Computed values

Calculations on Ag2GaAlO4 [Pmma] with PBEsol yield a theoretical minimum direct band gap of 1.157 eV.
With B1WC, we obtain for RbBr3 [P-1] (on the lattice of KBr3) a theoretical minimum direct band gap of 2.813 eV.
Calculations on AgRbSe [P4/nmm, tetragonal] with CAM-B3LYP yield a theoretical minimum direct band gap of 3.980 eV.
With MS2, we obtain for ordered In$_{0.5}$Al$_{0.5}$P$_{0.5}$As$_{0.5}$ [R3m, rhombohedral] a theoretical minimum direct band gap of 1.722 eV.